Computed values

Crystal  Case  Theory  Remark  log10(equilibrium coverage) of the molecularly adsorbed species at 250 °C, as a fraction of sites and with reactions neglected
SiOCH, modeled as methylated amorphous SiO2 with 2.8 Si-CH3 and 1.4 OH per nm²  PCl3 adsorbed, supercell area 1.45 nm², p_gas = 10 Pa  transition-state theory on ωB97M-V//r²SCAN+rVV10  not checked against measurements; one patch of a glass that a learned potential made; the slab may have a lower form  -7.4
NH2/NH-terminated amorphous Si3N4 (4.3 NH2/nm², 4.3 NH/nm²)  HfCl4 adsorbed on a full inhibitor layer of hexafluoroacetylacetone (enol) (bound by Hhfac + NH2* → C5HO2F6* + NH3; 1.7 per nm²), less one molecule per cell,, supercell area 1.16 nm², p_gas = 10 Pa  transition-state theory on r²SCAN+rVV10  not checked against measurements; one patch of a glass that a learned potential made; the slab has a lower form; with estimated vibrations  0.0